DFT results

Compound & System & Functional & Remark & Result \\
\hline
fluorine solute at the Σ5 (310)[001] coincidence-site-lattice symmetric tilt boundary in bcc molybdenum & solute concentration at the boundary of 1 atom/0.78 nm² & DFT-r2SCAN & not checked against measurements & solute segregation energy at the fracture surface, lowest-energy site of both surfaces, relative to a substitutional site in bulk Mo (negative means attraction to the surface) -5.72 eV \\
Sn at the Mo(110)/TiN(001) coincidence interface & interfacial solute density of one atom per 0.84 nm², 12:10 surface cells in coincidence at 26.2°, TiN side strained by -1.9% and -4.1% & DFT-r2SCAN & not checked against measurements; an idealized interface, with no sites tried inside the TiN; the fracture surfaces are metastable & fracture-surface segregation energy of a solute from a substitutional site in bulk Mo to the TiN fracture surface, negative if bound 0.13 eV \\